Compound & Symmetry & Method & Result \\
\hline
AgSc(CO3)2 & R-3 & HSE & theoretical band gap Eg 4.77 eV \\
SrC4O4 (strontium squarate) & I-4m2 & r²SCAN & volume per atom 13.8 A^3/atom \\
LiSrP & P63/mmc & r²SCAN & clamped-ion permittivity ε∞ computed with the r2SCAN functional 6.97 \\
N3Br (bromine azide) & Pmc21 & r2SCAN+D4 & ν_NQR(⁷⁹Br) 475.24 MHz \\
Li4(BH4)Cl3 & P63cm & r²SCAN & static dielectric constant κ 5.2 \\
CsCdSbSe3 & Cc & r2SCAN+rVV10 & ΔHf -0.79 eV per atom \\
Ti2MoP2H2 & R-3m & r²SCAN & theoretical band gap Eg 0.00 eV \\
Ca2Pd2In & C2/c & r²SCAN & hyperbolic bandwidth 0.00 eV; chroma C* 10; CIELAB L* 83; a* -1; CIELAB yellow-blue coordinate b* 10; minimum plasma frequency over polarization directions 2.53 eV \\
NaLaGe2Se4 & Cm & r²SCAN & theoretical band gap Eg 1.07 eV \\
Na5InO4 & Pmmn & r²SCAN & volume per atom 15.2 A^3/atom \\
Sb3AsO2S4 & P1 & r2SCAN+D4 & smallest energy separation to the next band among states near the valence band maximum 0.42 eV; hole effective mass in the lightest direction 0.50 m0; maximum eigenvalue of the hole effective-mass tensor 9.19 m0; energy separation between the highest and second-highest valence bands at the VBM k-point 0.57 eV; average in-plane hole effective mass 2.11 m0; abs(Ec↑ − Ec↓) 0.00 eV \\
MnGeTe2 & Pm & HSE & theoretical direct gap Eg^dir 0.48 eV \\